With HSE06, we obtain for a (110) film of WIr (about 8 Å thick ({100} on the underlying cubic axes), with Co for the outermost Ir) a magnetic moment per atom of 0.34 Bohr magnetons per atom.
Calculations on a slab model of the (10-11) surface of Pt4Co (film thickness ~7 Å, {733}-oriented with respect to the parent cubic axes, Ir in place of the outermost Pt) with LDA yield a magnetic moment per atom of 0.49 Bohr magnetons per atom.